crystal; space group; system; functional; result; experimental value
NiCu₁₁Ge₄; P2₁/m; -; DFT-HSE06; formation energy -0.05 eV per atom; -
Nb₆AgBi; P4/nmm; -; DFT-r2SCAN; "shear modulus 26 GPa; elastic modulus (E) 72 GPa"; -
Pd₅Cu₂Ga; P4/mmm; (111) surface; DFT-r2SCAN; work function 4.72 eV; -
Na₂LiCuTe₂; P4̄m2; -; HSEsol; mean atomic volume 22.9 Å3/atom; -
Ca5As3; P63/mcm; (0001) surface; r²SCAN+rVV10; surface energy per unit area 0.75 J m-2; -
Na2B5C2N3; C2221; -; DFT-HSE06; computed smallest direct gap 2.18 eV; -
AgZn₃Pd(PO₄)₃; C2/c; (101̄) surface; r²SCAN+rVV10; surface energy per unit area 0.87 J m-2; -
Ni3InN; Pm-3m; -; r²SCAN+rVV10; "density 9.05 g/cm^3; decomposition energy ΔE_d (compound minus competing phases) -46 meV per atom; energy of cohesion 4.61 eV per atom; DOS(E_F) 0.30 per eV per atom"; -
BaCuSeF; P4/nmm; (112) surface; DFT-r2SCAN; surface energy per unit area 0.49 J m-2; -
Pd6CuSn2; P42/mnm; -; DFT-r2SCAN; mean atomic volume 15.6 Å3/atom; -
Ac2Pd6Si; Fm-3m; -; DFT-r2SCAN; "density 10.47 g/cm^3; energy of cohesion 4.90 eV per atom; DOS(E_F) 0.195 per eV per atom"; -
HfZrO₂Se₂; P2₁; -; DFT-r2SCAN; "density 7.72 g/cm^3; decomposition energy ΔE_d (compound minus competing phases) 70 meV per atom; energy of cohesion 6.42 eV per atom"; -
Ta₁₇Se₃S₄; C2/m; -; DFT-r2SCAN; "⟨γ⟩_Wulff 0.27 J m-2; largest {hkl} Wulff area fraction 89 %; ECS flatness 14.40; elongation of the crystal's equilibrium form 1.17; ECS sphericity 0.34"; -
Ga₇Se₁₀; R32; -; r²SCAN+rVV10; formation energy -0.68 eV per atom; -
GeSi₂; Pbam; -; DFT-HSE06; "computed smallest direct gap 1.55 eV; computed E_gap with SO coupling 1.45 eV"; -
CaPtO₃; Cmcm; -; r²SCAN+rVV10; "density 8.32 g/cm^3; decomposition energy ΔE_d (compound minus competing phases) -36 meV per atom; energy of cohesion 5.23 eV per atom"; -
BeZnP₄; P2₁/c; -; DFT-r2SCAN; mean atomic volume 17.9 Å3/atom; -
α-TiO; C2/m; -; DFT-r2SCAN; "density 4.95 g/cm^3; decomposition energy ΔE_d (compound minus competing phases) 55 meV per atom; energy of cohesion 6.51 eV per atom; DOS(E_F) 0.12 per eV per atom"; "density = 4.93 g/cm³ (α, monoclinic, theoretical density); TiO (phase not stated): cohesive energy = 6.44 eV per atom"
KTa₂Mo₂Si₈N₁₆; Amm2; (100) surface; the study of adsorption in HSE06 (starting from r²SCAN's structures); O adsorption energy (HSE06) 3.07 eV; -
CdIn₂GeN₄; Pmn2₁; (010) surface; DFT-r2SCAN; surface energy per unit area 1.44 J m-2; -
CsBa4CuTa2Nb4O20; Pm; -; DFT-r2SCAN; "shear modulus 39 GPa; elastic modulus (E) 100 GPa"; -
RuOs₃; P6̄m2; Cu as a dilute alloying solute; DFT-r2SCAN; "E_sol(Cu) 1.14 eV; solution energy of Cu at the solubility limit 1.14 eV; Cu impurity relaxation volume Ω_rel -0.9 Å³; excess of the dissolution enthalpy at saturation over its element-referenced value 0.00 eV"; -
LiAg2VO4; I-42m; -; DFT-r2SCAN; K_0 76 GPa; -
Y₅NbWO₁₂; C2; -; DFT-r2SCAN; net magnetic moment μ 0.00 μ_B/atom; -